With PET-MAD-S 1.6 (machine-learned potential), we obtain for the (0 0 1) Pt2GeSi surface (P2_1, No. 4) (10.9 Å film) (remark: doubtful) an E_surf of 0.85 J/m^2.
With DFT (PBEsol), we obtain for the (001) surface of rock-salt InAs (Fm-3m) (16.9 Å film) (remark: doubtful) an E_surf of 0.46 J/m^2. Experimentally, InAs (F-43m) has a surface energy of 0.43 J/m² (single crystal, (110) face, indentation).